Computed values

Task: estimate the optB88-vdW on rev-vdW-DF2 geometries result for an ordered monolayer of the carboxylic acid C13H26O2 (R-COOH → RCOO* + ½ H2, R = dodecyl) on pristine TiN(100) (4.48 molecules per nm², 2 per cell) (remark: this kind of calculation missed its lab check; such changes were mostly too negative; noisy by about 0.05 eV).
Answer: change in work function on coating 0.13 eV

Q: What does PBEsol on rescaled r2SCAN geometries give for a free-standing 1.79 nm thick (110) film of W (Im-3m) (8 atomic layers) (remark: this method missed its lab check on elements' work functions)?
A: The work function is 4.90 eV.